Calculated properties

Ag₂CdO₄ (silver cadmium oxide) in No. 88 | LDA | calculated band gap 0.87 eV